- tantalum aluminum carbide (Ta2AlC) in P6_3/mmc, no. 194, Ti_Ta defect: DFT-r2SCAN magnetic moment of Ti 0 μB, relaxation volume -1.4 Å³, shortest Ti-C distance 2.13 Å